| Formula | Space group | System | Theory | Nearest-neighbour distance dNN of Be (neighbour: N), charge 0 [Å] | Beryllium displacement from the lattice site in the 0 charge state [Å] | Nearest-neighbour distance dNN of Be (neighbour: N), charge -1 [Å] | Beryllium displacement from the lattice site in the -1 charge state [Å] |
|---|---|---|---|---|---|---|---|
| GaAl7N8 | Cm | Be on Ga's site, an ordered alloy | r2SCAN | 1.71 | 0.39 | 1.83 | 0.01 |